Simulation summary

* trigonal GeAs4STe6 (P-3m1): LDA formation energy -0.06 eV/atom
* rhombohedral In4AlP4Sb (R3m): vdW-DF3-opt1 formation energy -0.20 eV/atom
* orthorhombic CdYAl4 (Immm): rVV10 (remark: doubtful: it includes the strain energy of another functional's geometry) formation energy -0.18 eV/atom
* tetragonal Cu2SnGeTe4 (I-42m): r2SCAN formation energy -0.05 eV/atom
* monoclinic IrBiP (P21/c): PBEsol formation energy -0.41 eV/atom
* tetragonal Li2CaSiSe4 (I-4): OFR2 formation energy -1.12 eV/atom
* rhombohedral CdMg3STe3 (R3m): PBEsol formation energy -0.81 eV/atom
* H5NCl2 (Imm2): r2SCAN+D3(BJ) formation energy -0.68 eV/atom
* tetragonal TaRu5Al4 (P4/mmm): revTPSS formation energy -0.64 eV/atom
* ScZrRuIr (F-43m): r2SCAN formation energy -0.94 eV/atom
* Ba3Mn2S6 (I4/mmm): r2SCAN formation energy -1.78 eV/atom
* SrPt2 (Fd-3m): PBEsol formation energy -0.83 eV/atom
* AuAlSiSe4 (I-4): vdW-DF3-opt1 formation energy -0.45 eV/atom
* trigonal Hf6C (P-31m): r2SCAN formation energy -0.30 eV/atom
* orthorhombic Nb4C3N (Fmm2): RPA@r2SCAN formation energy -0.48 eV/atom
* Si2GeO6 (Cc): r2SCAN+D3(BJ)-ATM (remark: doubtful: it includes the strain energy of another functional's geometry) formation energy -2.61 eV/atom
* rhombohedral Lu2SnSe (R-3m): SCAN+rVV10 (remark: doubtful: it includes the strain energy of another functional's geometry) formation energy -1.23 eV/atom
* tetragonal PdPt5Fe2 (I4/mmm): PBEsol (remark: not the ground state) formation energy -0.17 eV/atom
* orthorhombic CdHg4Se3Te2 (Imm2): PET-OMat-S (machine-learned potential) formation energy -0.24 eV/atom
* tetragonal YNiGa2Al4 (P4/mmm): r2SCAN formation energy -0.55 eV/atom
* rhombohedral CaPbTe2 (R-3m): PET-OMat-S (machine-learned potential) formation energy -1.02 eV/atom
* hexagonal Ti4InC2Se (P-6m2): r2SCAN formation energy -1.04 eV/atom
* tetragonal BaSrGa2Al2 (P4mm): BEEF-vdW formation energy -0.39 eV/atom
* tetragonal Cd2SnSiN4 (I-4): PET-OMAD-S (machine-learned potential) formation energy -0.27 eV/atom